| crystal | space group | system | theory | surface energy [J m⁻²] |
|---|---|---|---|---|
| AgMg2Ca(010) slab | #63 | terminated by Ca over 2 Mg | r2SCAN meta-GGA | 0.66 |
| SnPdY(001) slab | #62 | terminated by Y over PdSn | r2SCAN meta-GGA | 1.46 |
| CrBa5N5(110) slab | #12 | terminated by N over Ba and Ba | r²SCAN+rVV10 | 0.78 |
| Au4ZrHf(100) slab | #123 | terminated by a half layer of HfAu2 over ZrAu2 | r2SCAN meta-GGA | 1.71 |
| RuV3Zr2(0001) slab | #194 | terminated by a half layer of Ru over Zr | r2SCAN meta-GGA | 2.71 |
| Ba2Si3O8(001) slab | #14 | terminated by O over Ba, 2 O, BaSi, O, 2 O, Si, 2 O, Si, Si, 2 O, Si, 2 O, O, BaSi and O | r2SCAN meta-GGA | 1.18 |
| Co3GaGe2 | P6/mmm | (10-10) surface, ending in half a plane of CoGa over Ge | r2SCAN meta-GGA | 1.76 |
| PtMn3(111) slab | #115 | terminated by PtMn3 over PtMn3 | r2SCAN meta-GGA | 1.66 |